crystal & case & method & remark & quadrupole coupling C_Q of ⁷¹Ga [MHz] \\
\hline
amorphous form of Ga$_{2}$O$_{3}$ & Ga atom (bonded to 5 O at 1.86 to 2.04 Å), quenched structure 8, no defects & LAK on r²SCAN geometries & such values missed their lab check; a learned potential made the glass; the sign means little, as η is near 1 & -8.3 \\